Computed values

- N1 Si1 V1 W1 (Pmm2): SevenNet-0 (machine-learned potential) volume 12.5 Å³/atom
- Ga1 N3 Sc2 (P-3m1), biaxial ε<sub>∥</sub> = +1.2%, (0001) plane: PET-MAD-S 1.6 (machine-learned potential) volume 10.8 Å³/atom